Calculated properties

Sc4Mg5 in I4/mmm, No. 139
functional: PBEsol
remark: doubtful: the average over energy may be far from the value at the Fermi level itself, and can even change the other way
density of states within about 0.4 eV of the Fermi level: 1.015 states/eV per atom

Ga6PdCe in P4/mmm, No. 123, neutral point defect Ce(Ga) (next to 5 Ga), 32-atom cell
functional: r2SCAN
remark: doubtful
density of states within about 0.4 eV of the Fermi level: 0.668 states/eV per atom
spin polarisation near the Fermi level: 56.05 %

ZnCu2GeTeSe3 in Cm, No. 8
functional: r2SCAN
density of states within about 0.4 eV of the Fermi level: 0.096 states/eV per atom
energy of mixing from Cu2ZnGeTe4 and Cu2ZnGeSe4 in the I-42m structure: 12.56 meV/atom

Fe6Co5Pt in P-3m1
functional: r2SCAN
density of states within about 0.4 eV of the Fermi level: 0.614 states/eV per atom
spin polarisation near the Fermi level: -55.57 %
largest spin moment on one atom: 3.184 μB